{"compound": "hafnium dioxide (HfO2)", "space_group": "Pca21", "system": "V(Hf)-V(O) complex, charge -1, spin 1/2, on the O site with 3 Hf at a mean 2.10 Å, about C1 symmetry, nucleus: Hf with 7 O at 2.06 to 2.25 Å, 3.79 Å from the atom with the most spin", "method": "r2SCAN on HSE06 geometries", "remark": "this charge is never the stable one; the electron may be partly the host's own; the isotropic part lacks core polarization", "¹⁷⁷Hf isotropic hyperfine parameter a_iso [MHz]": -7.33, "b(¹⁷⁷Hf) in A∥ = a + 2b [MHz]": 1.16}